Relaxed structures from a DFT study of a Si vacancy near the interface of nitrided SiO2 on the polar faces of 4H-SiC

They can include metastable forms and reference structures, such as a clean host or a free molecule. Learned potentials proposed many of the starting structures, and made any amorphous part.

A periodic cell (C83H3N13O62Si121), relaxed in r2SCAN:
282
Lattice="11.0972 0 0 -0.4268 11.089 0 -0.4669 -0.38 26.8402" pbc="T T T"
C 8.005 0.645 0.561
C 2.069 2.098 0.714
C 3.162 7.34 0.705
C 10.106 2.953 0.804
C 1.232 4.96 0.818
C 6.245 6.466 0.765
N 5.025 1.4 0.94
N 8.17 8.661 0.856
N 5.366 9.585 0.886
N 7.06 3.577 0.981
N 4.17 4.297 0.973
N 9.116 5.738 0.984
N 2.493 10.364 0.979
Si -0.252 6.09 1.123
N 0.284 8.856 1.138
Si 7.132 9.922 1.235
Si 9.797 1.147 1.313
Si 4.992 7.874 1.274
Si 1.583 0.44 1.397
Si 6.703 1.878 1.358
Si 3.773 2.61 1.363
Si 0.761 3.296 1.418
Si 8.718 4.099 1.43
Si 5.81 4.761 1.435
Si 2.906 5.519 1.413
Si 7.965 7.075 1.367
Si 2.066 8.741 1.436
Si 4.177 10.803 1.383
C 10.554 9.1 1.962
C -0.116 6.34 3.108
C 9.703 1.127 3.229
C 4.997 7.779 3.203
C 7.133 10.021 3.2
C 1.581 0.4 3.288
C 6.725 1.851 3.257
C 3.72 2.601 3.264
C 0.747 3.332 3.285
C 8.824 4.074 3.299
C 5.848 4.822 3.306
C 2.875 5.575 3.279
C 7.969 7.034 3.274
C 2.042 8.548 3.288
C 10.141 9.263 3.269
C 4.163 10.754 3.28
Si 10.549 4.588 3.845
Si 6.298 0.142 3.895
Si 3.312 0.888 3.91
Si 0.299 1.62 3.913
Si 8.415 2.351 3.896
Si 5.437 3.088 3.904
Si 2.455 3.839 3.905
Si 7.551 5.318 3.918
Si 4.582 6.068 3.898
Si 1.583 6.805 3.851
Si 9.668 7.468 3.866
Si 6.712 8.291 3.856
Si 3.759 9.026 3.903
Si 8.798 10.518 3.85
Si 0.807 9.785 3.964
C 6.288 0.142 5.798
C 3.3 0.882 5.804
C 0.306 1.619 5.796
C 8.423 2.351 5.79
C 5.44 3.094 5.795
C 2.454 3.841 5.79
C 10.558 4.596 5.753
C 7.558 5.322 5.801
C 4.582 6.068 5.79
C 1.582 6.8 5.763
C 9.701 7.537 5.758
C 6.702 8.281 5.773
C 3.73 9.013 5.8
C 0.74 9.753 5.815
C 8.849 10.48 5.751
Si 1.593 0.394 6.424
Si 9.696 1.114 6.402
Si 6.716 1.864 6.424
Si 3.735 2.611 6.416
Si 0.739 3.356 6.395
Si 8.844 4.092 6.39
Si 5.855 4.827 6.42
Si 2.877 5.572 6.401
Si -0.118 6.311 6.394
Si 7.982 7.048 6.407
Si 5.008 7.784 6.426
Si 2.025 8.51 6.428
Si 10.12 9.257 6.411
Si 7.135 9.996 6.41
Si 4.156 10.739 6.43
C 1.591 0.373 8.295
C 9.695 1.106 8.279
C 6.713 1.868 8.313
C 3.738 2.612 8.295
C 0.739 3.349 8.281
C 8.839 4.095 8.27
C 5.854 4.827 8.311
C 2.881 5.571 8.287
C -0.127 6.315 8.276
C 7.992 7.048 8.305
C 5.001 7.78 8.317
C 2.014 8.513 8.324
C 10.124 9.26 8.303
C 7.135 9.997 8.306
C 4.147 10.734 8.323
Si -0.112 -0.103 8.939
Si 7.991 0.632 8.94
Si 5.003 1.375 8.947
Si 2.039 2.091 8.892
Si 10.1 2.844 8.866
Si 7.14 3.599 8.934
Si 4.149 4.336 8.948
Si 1.169 5.103 8.888
Si 9.276 5.809 8.928
Si 6.281 6.55 8.945
Si 8.418 8.774 8.943
Si 3.296 7.282 8.96
Si 0.298 8.024 8.951
Si 5.428 9.499 8.953
Si 2.438 10.24 8.962
C 10.091 2.84 10.717
C -0.105 -0.095 10.844
C 7.993 0.636 10.837
C 4.996 1.372 10.841
C 2.047 2.075 10.753
C 7.144 3.602 10.831
C 1.169 5.112 10.752
C 9.278 5.805 10.834
C 6.282 6.549 10.843
C 8.42 8.781 10.837
C 4.151 4.335 10.859
C 3.285 7.274 10.868
C 0.284 8.021 10.862
C 5.42 9.488 10.853
C 2.428 10.232 10.872
Si 0.735 3.341 11.159
Si 9.713 1.148 11.443
Si 6.705 1.878 11.448
Si 8.871 4.068 11.442
Si 7.996 7.05 11.443
Si 1.593 0.399 11.508
Si 3.708 2.606 11.469
Si 5.87 4.826 11.483
Si 2.849 5.545 11.496
Si -0.116 6.28 11.493
Si 4.992 7.754 11.501
Si 1.989 8.498 11.496
Si 10.123 9.283 11.484
Si 7.125 10.002 11.463
Si 4.145 10.73 11.471
C 0.737 3.333 12.884
C 9.729 1.174 13.342
C 6.688 1.887 13.317
C 8.002 7.059 13.308
C 3.691 2.613 13.379
C 8.905 4.053 13.363
C 5.907 4.833 13.4
C 2.827 5.506 13.436
C 4.972 7.725 13.425
C 1.971 8.487 13.382
C 10.116 9.314 13.395
C 7.115 10.011 13.35
C 4.14 10.714 13.361
C 1.595 0.419 13.5
C -0.125 6.256 13.451
Si 0.362 1.842 13.908
Si 8.41 2.361 13.935
Si 2.216 3.739 13.9
Si -0.371 4.386 13.911
Si 7.665 5.333 13.933
Si 3.687 8.985 13.942
Si 6.259 0.162 13.955
Si 3.336 0.89 14.015
Si 5.425 3.129 13.998
Si 9.679 7.585 13.967
Si 6.703 8.265 13.981
Si 8.808 10.557 13.955
Si 4.554 5.964 14.065
Si 1.569 6.734 14.097
Si 0.72 9.746 14.081
C 0.738 3.303 15.206
O 7.956 5.453 15.548
H 6.717 8.258 15.462
O 3.638 0.967 15.641
O 8.391 2.194 15.576
O 3.489 8.944 15.566
O 8.557 10.743 15.591
N 6.303 0.41 15.7
O 4.55 5.677 15.706
N 9.505 7.777 15.68
N 5.375 3.101 15.76
N 0.737 9.431 15.83
N 1.633 6.798 15.879
Si 7.924 0.757 16.207
Si 5.058 1.462 16.304
H 0.723 3.277 16.295
Si 2.135 8.441 16.308
Si 8.99 6.32 16.444
Si 5.009 4.49 16.742
O 10.363 5.447 16.713
Si -0.623 8.779 16.709
Si 0.612 6.26 17.2
O 6.128 5.158 17.716
O 0.028 7.691 17.738
O 7.912 0.871 17.786
O 3.913 3.925 17.841
O 8.226 6.764 17.768
O 2.588 8.428 17.837
O 9.747 9.692 17.83
O 4.904 1.512 17.92
Si 6.871 6.34 18.528
O 1.147 5.661 18.635
O 5.947 7.665 18.668
O 0.287 0.64 18.828
Si 3.996 2.584 18.766
O 2.514 1.985 18.988
Si 10.005 10.467 19.221
Si 7.615 0.381 19.29
O 6.027 10.329 19.325
Si 2.467 8.849 19.378
O 2.082 10.419 19.4
Si 1.719 0.733 19.587
Si 5.537 8.821 19.731
O 9.002 -0.238 19.799
O 7.416 5.8 19.944
Si 0.653 6.384 20.049
O 3.949 8.761 20.003
O 10.11 6.219 20.11
O 1.427 7.833 20.11
O 7.399 1.726 20.154
O 4.633 2.799 20.226
O -0.385 9.791 20.553
Si 8.785 5.51 20.761
O 8.914 3.881 20.878
O 6.246 8.408 21.116
O 1.394 0.851 21.185
Si 7.908 2.696 21.363
O 1.113 5.679 21.438
Si 5.122 2.606 21.753
Si 0.185 10.653 21.83
O 6.539 3.378 21.924
O 7.547 10.418 22.142
O 5.439 1.067 22.17
O 8.561 6.121 22.232
O 8.633 1.813 22.517
Si 6.58 9.177 22.481
O 3.959 3.111 22.741
O 10.491 0.011 22.765
O 1.229 9.881 22.803
Si 8.936 0.292 23.003
Si 1.259 5.786 23.041
O 5.248 9.758 23.183
O 7.318 8.154 23.445
Si 5.254 0.188 23.518
O 1.791 4.354 23.539
Si 7.706 6.601 23.5
O 2.35 6.905 23.453
O 6.362 5.707 23.668
O 3.687 0.214 23.828
O -0.079 6.156 23.866
Si 3.149 3.648 24.021
Si 2.018 10.342 24.15
O 8.6 -0.078 24.56
O 6.108 0.739 24.796
O 4.149 4.677 24.766
Si 5.269 5.839 24.841
O 8.614 6.519 24.811
O 4.563 7.301 24.759
Si 2.969 7.519 24.806
O 2.568 9.057 24.929
O 2.615 2.512 25.041
Si 10.037 5.886 25.127
O 1.508 0.096 25.152
O -0.09 2.046 25.242
O 9.846 4.292 25.279
O 8.213 2.242 25.367
Si 7.572 0.739 25.533
Si 1.417 1.623 25.686
Si 9.674 2.792 25.809
O 2.426 6.744 26.136
O 6.086 5.797 26.221
O -0.528 6.529 26.522
H 0.871 4.511 26.571

A periodic cell (C83H3N13O62Si121, charge -1, net moment 1 μB), relaxed in r2SCAN:
282
Lattice="11.0972 0 0 -0.4268 11.089 0 -0.4669 -0.38 26.8402" pbc="T T T"
C 7.956 0.645 0.561
C 2.034 2 0.734
C 3.271 7.258 0.704
C 10.096 2.857 0.828
C 1.234 4.926 0.819
C 6.269 6.417 0.768
N 8.118 8.604 0.767
N 5.39 9.549 0.894
N 5.018 1.365 0.951
N 7.065 3.551 0.985
N 4.171 4.236 0.972
N 9.149 5.706 0.982
N 2.544 10.281 0.982
Si -0.223 6.105 1.158
Si 7.173 9.902 1.248
N 10.612 10.931 1.154
Si 7.981 7.043 1.347
Si 5.038 7.837 1.274
Si 1.679 0.298 1.444
Si 9.653 1.028 1.398
Si 6.684 1.861 1.369
Si 3.76 2.557 1.378
Si 0.746 3.248 1.429
Si 8.732 4.068 1.436
Si 5.814 4.726 1.437
Si 2.926 5.474 1.409
Si 2.104 8.615 1.403
Si 4.207 10.751 1.397
C 9.819 10.128 1.923
C -0.107 6.372 3.098
C 5.011 7.769 3.203
C 10.18 9.364 3.158
C 7.125 10.024 3.208
C 1.62 0.406 3.309
C 9.676 1.202 3.293
C 6.723 1.856 3.271
C 3.723 2.594 3.277
C 0.749 3.344 3.291
C 8.822 4.095 3.305
C 5.856 4.823 3.308
C 2.883 5.565 3.276
C 7.984 7.058 3.253
C 2.06 8.53 3.278
C 4.172 10.748 3.292
Si 10.546 4.612 3.838
Si 1.592 6.809 3.838
Si 9.694 7.6 3.764
Si 6.72 8.301 3.845
Si 8.805 10.541 3.82
Si 6.302 0.141 3.9
Si 3.323 0.882 3.929
Si 0.299 1.631 3.912
Si 8.406 2.386 3.927
Si 5.439 3.092 3.908
Si 2.458 3.837 3.904
Si 7.564 5.348 3.905
Si 4.589 6.068 3.892
Si 3.764 9.018 3.889
Si 0.778 9.763 3.889
C 10.558 4.613 5.749
C 9.709 7.576 5.707
C 6.29 0.155 5.807
C 3.309 0.889 5.818
C 0.31 1.629 5.799
C 8.414 2.378 5.814
C 5.44 3.107 5.802
C 2.456 3.848 5.793
C 7.562 5.345 5.795
C 4.584 6.077 5.789
C 1.588 6.806 5.755
C 6.705 8.295 5.769
C 3.734 9.02 5.797
C 0.74 9.759 5.781
C 8.84 10.506 5.761
Si 1.593 0.392 6.405
Si 9.693 1.127 6.397
Si 6.714 1.877 6.429
Si 3.737 2.619 6.416
Si 0.738 3.367 6.387
Si 8.843 4.115 6.388
Si 5.86 4.842 6.412
Si 2.878 5.582 6.392
Si -0.124 6.341 6.363
Si 7.999 7.074 6.378
Si 5.012 7.795 6.415
Si 2.02 8.525 6.404
Si 10.121 9.282 6.383
Si 7.142 10.012 6.405
Si 4.16 10.744 6.428
C 1.591 0.382 8.288
C 9.696 1.122 8.283
C 6.711 1.88 8.322
C 3.739 2.624 8.299
C 0.738 3.362 8.28
C 8.841 4.112 8.272
C 5.856 4.84 8.309
C 2.882 5.583 8.284
C -0.128 6.333 8.261
C 7.999 7.065 8.293
C 5.004 7.791 8.314
C 2.014 8.525 8.314
C 10.126 9.275 8.294
C 7.135 10.009 8.309
C 4.149 10.743 8.327
Si -0.112 -0.091 8.929
Si 7.993 0.644 8.936
Si 5.003 1.384 8.945
Si 2.037 2.1 8.883
Si 10.099 2.858 8.861
Si 7.141 3.613 8.93
Si 4.15 4.349 8.941
Si 1.166 5.118 8.874
Si 9.278 5.827 8.917
Si 6.288 6.564 8.934
Si 3.297 7.295 8.949
Si 0.298 8.04 8.936
Si 8.422 8.788 8.931
Si 5.43 9.509 8.949
Si 2.437 10.249 8.952
C 10.091 2.852 10.717
C 1.169 5.124 10.746
C -0.105 -0.084 10.842
C 7.993 0.647 10.838
C 4.996 1.381 10.844
C 2.047 2.086 10.75
C 7.145 3.614 10.832
C 9.279 5.818 10.831
C 6.285 6.56 10.839
C 8.422 8.792 10.835
C 4.151 4.346 10.858
C 3.286 7.286 10.864
C 0.286 8.033 10.857
C 5.42 9.498 10.855
C 2.428 10.242 10.871
Si 0.736 3.353 11.152
Si 9.714 1.159 11.437
Si 6.705 1.888 11.444
Si 8.872 4.081 11.436
Si 7.998 7.062 11.437
Si 1.593 0.409 11.499
Si 3.707 2.617 11.463
Si 5.871 4.838 11.478
Si 2.848 5.557 11.488
Si -0.116 6.293 11.485
Si 4.993 7.765 11.494
Si 1.989 8.508 11.49
Si 10.124 9.293 11.476
Si 7.127 10.012 11.457
Si 4.144 10.739 11.466
C 0.738 3.343 12.879
C 9.73 1.184 13.341
C 6.688 1.896 13.317
C 8.003 7.069 13.307
C 7.116 10.02 13.348
C 3.691 2.623 13.378
C 8.905 4.063 13.363
C 5.907 4.843 13.4
C 2.828 5.516 13.435
C -0.125 6.266 13.449
C 4.972 7.733 13.424
C 1.97 8.496 13.382
C 10.116 9.323 13.394
C 4.139 10.722 13.361
C 1.594 0.428 13.499
Si 6.259 0.17 13.95
Si 0.362 1.852 13.903
Si 8.41 2.371 13.933
Si 2.216 3.749 13.896
Si -0.371 4.396 13.905
Si 7.665 5.342 13.93
Si 3.687 8.993 13.941
Si 3.336 0.899 14.011
Si 5.425 3.137 13.995
Si 9.679 7.593 13.965
Si 6.703 8.275 13.977
Si 8.809 10.566 13.951
Si 4.555 5.972 14.064
Si 1.568 6.742 14.095
Si 0.721 9.755 14.079
C 0.738 3.314 15.202
O 7.954 5.462 15.549
H 6.718 8.268 15.459
O 3.636 0.975 15.639
O 8.39 2.201 15.577
O 3.489 8.947 15.568
O 8.558 10.75 15.59
N 6.303 0.415 15.697
O 4.55 5.682 15.709
N 9.506 7.783 15.682
N 5.375 3.107 15.76
N 0.738 9.437 15.832
N 1.63 6.801 15.883
Si 7.923 0.762 16.203
Si 5.057 1.467 16.3
H 0.722 3.288 16.291
Si 2.134 8.444 16.309
Si 8.986 6.328 16.446
Si 5.007 4.493 16.743
O 10.358 5.454 16.725
Si -0.621 8.784 16.709
Si 0.61 6.266 17.207
O 6.124 5.16 17.725
O 0.028 7.698 17.743
O 7.909 0.867 17.784
O 3.912 3.923 17.844
O 8.219 6.768 17.77
O 2.587 8.425 17.84
O 9.75 9.698 17.832
O 4.901 1.511 17.917
Si 6.869 6.34 18.537
O 1.143 5.664 18.644
O 5.94 7.663 18.682
O 0.277 0.646 18.842
Si 3.993 2.579 18.767
O 2.51 1.978 18.988
Si 10 10.467 19.228
Si 7.608 0.376 19.287
O 6.019 10.325 19.324
Si 2.46 8.844 19.382
O 2.07 10.413 19.399
Si 1.714 0.73 19.596
Si 5.53 8.82 19.745
O 8.992 -0.247 19.798
O 7.414 5.806 19.955
O 3.942 8.761 20.01
O 7.391 1.721 20.149
O 10.101 6.209 20.101
Si 0.645 6.379 20.064
O 1.423 7.827 20.116
O 4.627 2.787 20.227
O -0.392 9.792 20.561
Si 8.784 5.502 20.77
O 8.898 3.871 20.874
O 6.238 8.411 21.128
O 1.395 0.844 21.193
Si 7.897 2.684 21.366
O 1.078 5.681 21.466
Si 5.109 2.578 21.757
Si 0.184 10.647 21.844
O 6.524 3.356 21.928
O 5.437 1.036 22.155
O 8.59 6.103 22.246
O 7.569 10.395 22.154
O 8.63 1.799 22.51
Si 6.595 9.162 22.502
O 3.938 3.059 22.744
O 10.494 0.009 22.781
O 1.233 9.863 22.798
Si 8.936 0.286 23.022
Si 1.259 5.773 23.072
O 5.274 9.751 23.214
O 2.368 6.883 23.446
O 7.335 8.124 23.445
Si 5.259 0.181 23.525
O 1.794 4.331 23.537
Si 7.734 6.574 23.523
O 6.401 5.664 23.674
O 3.689 0.193 23.821
O -0.048 6.151 23.939
Si 3.144 3.613 24.032
Si 2.027 10.313 24.152
O 8.583 -0.069 24.573
O 4.169 4.638 24.744
O 4.596 7.267 24.704
O 6.106 0.772 24.785
Si 5.288 5.803 24.834
O 8.64 6.507 24.833
Si 3.004 7.488 24.8
O 2.595 9.027 24.912
O 1.506 0.063 25.142
O 2.602 2.485 25.059
O -0.09 2.031 25.248
Si 10.062 5.902 25.209
O 8.221 2.26 25.359
O 9.89 4.301 25.367
Si 7.561 0.764 25.55
Si 1.407 1.581 25.706
Si 9.683 2.777 25.85
O 2.494 6.694 26.124
O 6.09 5.759 26.216
H 0.868 4.492 26.57
O -0.525 6.618 26.592

A periodic cell (C83H3N13O62Si121, charge -1, net moment 1 μB), relaxed in r2SCAN:
282
Lattice="11.0972 0 0 -0.4268 11.089 0 -0.4669 -0.38 26.8402" pbc="T T T"
C 8.014 0.68 0.578
C 2.097 2.124 0.717
C 3.303 7.319 0.699
N 0.003 0.152 0.814
C 10.119 2.964 0.811
C 6.335 6.515 0.784
N 5.042 1.399 0.941
C 1.215 5.071 0.855
N 5.462 9.573 0.901
N 7.088 3.592 0.989
N 4.21 4.312 0.978
N 9.165 5.741 1.004
N 2.53 10.335 0.954
N 8.464 8.721 1.148
Si -0.257 6.349 1.228
Si 1.569 0.395 1.329
Si 9.832 1.124 1.284
Si 5.046 7.865 1.298
Si 7.141 10.048 1.344
Si 6.705 1.896 1.367
Si 3.781 2.617 1.358
Si 0.773 3.35 1.409
Si 8.769 4.097 1.442
Si 5.846 4.772 1.45
Si 2.931 5.531 1.413
Si 2.102 8.667 1.373
Si 4.186 10.795 1.377
Si 8.053 6.976 1.465
C 9.637 8.591 1.851
C 10.02 9.236 3.133
C 1.58 0.373 3.25
C 9.684 1.141 3.224
C -0.111 6.309 3.206
C 4.994 7.773 3.216
C 7.122 10.029 3.243
C 6.72 1.852 3.266
C 3.717 2.588 3.265
C 0.75 3.33 3.284
C 8.827 4.075 3.316
C 5.848 4.814 3.32
C 2.883 5.567 3.288
C 7.947 7 3.33
C 2.017 8.515 3.251
C 4.16 10.741 3.272
Si 0.695 9.728 3.803
Si 8.821 10.523 3.847
Si 6.276 0.147 3.908
Si 3.282 0.862 3.889
Si 0.298 1.599 3.869
Si 8.42 2.346 3.899
Si 5.424 3.077 3.906
Si 2.452 3.828 3.898
Si 10.559 4.576 3.866
Si 7.543 5.291 3.949
Si 4.578 6.058 3.905
Si 1.578 6.788 3.861
Si 9.681 7.471 3.881
Si 6.697 8.279 3.884
Si 3.723 9.018 3.88
C 0.699 9.727 5.732
C 6.274 0.137 5.807
C 3.287 0.867 5.793
C 0.297 1.608 5.775
C 8.411 2.345 5.799
C 5.428 3.086 5.801
C 2.446 3.831 5.792
C 10.548 4.576 5.776
C 7.548 5.307 5.826
C 4.576 6.06 5.799
C 1.578 6.787 5.773
C 9.681 7.527 5.782
C 6.691 8.277 5.79
C 3.712 9.005 5.789
C 8.833 10.477 5.761
Si 1.569 0.363 6.374
Si 9.691 1.108 6.392
Si 6.707 1.859 6.424
Si 3.721 2.595 6.407
Si 0.731 3.336 6.388
Si 8.837 4.078 6.401
Si 5.843 4.815 6.427
Si 2.867 5.561 6.4
Si -0.129 6.299 6.393
Si 7.973 7.038 6.415
Si 4.988 7.779 6.422
Si 1.993 8.51 6.392
Si 10.108 9.25 6.394
Si 7.127 9.995 6.411
Si 4.137 10.729 6.419
C 1.577 0.355 8.269
C 9.687 1.099 8.279
C 6.702 1.86 8.318
C 3.726 2.6 8.293
C 0.73 3.334 8.283
C 8.829 4.085 8.283
C 5.841 4.817 8.32
C 2.87 5.56 8.29
C -0.137 6.305 8.281
C 7.978 7.039 8.316
C 4.987 7.773 8.318
C 1.996 8.508 8.308
C 10.113 9.252 8.3
C 7.124 9.99 8.31
C 4.135 10.724 8.32
Si -0.121 -0.113 8.927
Si 7.984 0.625 8.936
Si 4.991 1.364 8.941
Si 2.026 2.072 8.877
Si 10.092 2.833 8.865
Si 7.129 3.59 8.936
Si 4.136 4.324 8.945
Si 1.158 5.09 8.884
Si 9.266 5.8 8.929
Si 6.268 6.542 8.945
Si 3.279 7.277 8.948
Si 0.287 8.017 8.942
Si 8.409 8.766 8.938
Si 5.415 9.492 8.948
Si 2.422 10.23 8.946
C 2.038 2.062 10.747
C 10.083 2.831 10.72
C -0.114 -0.104 10.84
C 7.984 0.629 10.838
C 4.987 1.363 10.84
C 7.135 3.594 10.836
C 1.16 5.102 10.752
C 9.268 5.797 10.838
C 6.271 6.541 10.846
C 8.411 8.774 10.838
C 4.14 4.325 10.861
C 3.273 7.267 10.864
C 0.275 8.013 10.86
C 5.409 9.48 10.853
C 2.418 10.223 10.867
Si 0.728 3.329 11.153
Si 9.706 1.139 11.438
Si 6.695 1.869 11.444
Si 8.862 4.06 11.439
Si 7.986 7.043 11.441
Si 1.584 0.389 11.499
Si 3.698 2.596 11.463
Si 5.86 4.818 11.482
Si 2.839 5.538 11.491
Si -0.124 6.272 11.489
Si 4.98 7.747 11.495
Si 1.979 8.491 11.49
Si 10.114 9.275 11.477
Si 7.116 9.995 11.458
Si 4.134 10.722 11.464
C 0.732 3.324 12.881
C 9.722 1.166 13.341
C 6.679 1.879 13.317
C 7.994 7.053 13.31
C 7.106 10.004 13.349
C 3.683 2.606 13.378
C 8.898 4.045 13.363
C 5.9 4.827 13.402
C 2.821 5.499 13.438
C 4.963 7.718 13.423
C 1.963 8.48 13.381
C 10.108 9.307 13.393
C 4.131 10.707 13.36
C 1.587 0.412 13.498
C -0.131 6.248 13.452
Si 0.354 1.834 13.904
Si 8.403 2.354 13.93
Si 2.209 3.731 13.897
Si -0.378 4.378 13.906
Si 7.66 5.326 13.933
Si 3.679 8.979 13.937
Si 6.25 0.155 13.952
Si 3.329 0.883 14.013
Si 5.418 3.122 13.995
Si 9.673 7.578 13.966
Si 6.694 8.258 13.978
Si 8.8 10.549 13.952
Si 4.548 5.958 14.064
Si 1.563 6.727 14.097
Si 0.713 9.74 14.076
C 0.73 3.295 15.203
O 7.958 5.445 15.55
H 6.707 8.251 15.46
O 3.632 0.964 15.641
O 8.384 2.188 15.572
O 3.484 8.939 15.564
O 8.549 10.735 15.59
N 6.295 0.404 15.698
O 4.551 5.676 15.708
N 9.504 7.771 15.681
N 5.371 3.098 15.76
N 0.732 9.427 15.828
N 1.63 6.793 15.883
Si 7.917 0.752 16.201
Si 5.051 1.459 16.302
H 0.713 3.27 16.292
Si 2.129 8.438 16.306
Si 8.99 6.314 16.445
Si 5.011 4.49 16.742
O 10.363 5.443 16.726
Si -0.625 8.775 16.708
Si 0.612 6.259 17.209
O 6.128 5.16 17.722
O 0.027 7.691 17.741
O 7.908 0.872 17.779
O 3.916 3.927 17.843
O 8.225 6.762 17.767
O 2.583 8.434 17.835
O 9.753 9.693 17.831
O 4.9 1.511 17.919
Si 6.874 6.341 18.535
O 1.153 5.667 18.646
O 5.951 7.668 18.674
O 0.291 0.645 18.823
Si 3.999 2.586 18.769
O 2.514 1.992 18.987
Si 10.012 10.472 19.221
Si 7.619 0.387 19.286
O 6.03 10.335 19.322
Si 2.467 8.857 19.376
O 2.085 10.428 19.398
Si 1.72 0.741 19.588
Si 5.538 8.828 19.733
O 9.007 -0.231 19.788
O 7.423 5.809 19.952
O 3.95 8.768 19.995
O 7.408 1.738 20.142
O 10.115 6.228 20.103
Si 0.658 6.391 20.063
O 1.429 7.843 20.11
O 4.637 2.801 20.226
O -0.38 9.805 20.558
Si 8.797 5.517 20.766
O 8.929 3.887 20.866
O 6.239 8.42 21.12
O 1.394 0.864 21.182
Si 7.919 2.706 21.354
O 1.106 5.7 21.46
Si 5.137 2.628 21.756
Si 0.192 10.666 21.841
O 6.554 3.407 21.899
O 7.575 10.417 22.121
O 5.476 1.095 22.174
O 8.591 6.125 22.238
O 8.633 1.818 22.506
Si 6.595 9.193 22.482
O 3.985 3.143 22.743
O 10.496 0.027 22.769
O 1.244 9.897 22.801
Si 8.939 0.3 23.005
Si 1.276 5.813 23.068
O 5.282 9.792 23.196
O 2.365 6.943 23.446
O 7.327 8.158 23.433
Si 5.277 0.222 23.527
O 1.837 4.39 23.549
Si 7.744 6.612 23.511
O 6.419 5.696 23.69
O 3.705 0.238 23.795
O -0.052 6.172 23.905
Si 3.185 3.669 24.042
Si 2.038 10.371 24.149
O 8.572 -0.08 24.547
O 4.611 7.321 24.688
O 6.117 0.782 24.808
O 4.206 4.685 24.78
Si 5.308 5.861 24.847
O 8.649 6.589 24.82
Si 3.017 7.546 24.793
O 2.62 9.087 24.911
O 2.653 2.527 25.043
O 1.529 0.142 25.121
O -0.046 2.142 25.224
Si 10.064 5.945 25.186
O 9.827 4.356 25.329
O 8.255 2.253 25.358
Si 7.588 0.766 25.545
Si 1.433 1.655 25.705
Si 9.704 2.833 25.832
O 2.533 6.745 26.123
O 6.128 5.875 26.23
O -0.528 6.676 26.541
H 0.84 4.641 26.604
